Simulation summary

* Al4 Pd1 Rh5 (P4/mmm): r2SCAN mean Bader basin volume (Rh) 20.0 Å³, mean Bader basin volume (Pd) 15.9 Å³, mean Bader basin volume (Al) 4.8 Å³
* ordered Ba$_{1.5}$Ca$_{1.5}$Ag$_{2}$ (Amm2): r2SCAN mean Bader basin volume (Ba) 32.8 Å³, mean Bader basin volume (Ca) 26.1 Å³, mean Bader basin volume (Ag) 42.8 Å³
* Cu1 Ga3 Zr2 (P6$_{3}$/mmc): r2SCAN mean Bader basin volume (Zr) 16.2 Å³, mean Bader basin volume (Cu) 15.0 Å³, mean Bader basin volume (Ga) 17.1 Å³
* Ge2 La1 Ni2 (P4/nmm): r2SCAN mean Bader basin volume (La) 20.4 Å³, mean Bader basin volume (Ni) 14.6 Å³, mean Bader basin volume (Ge) 17.9 Å³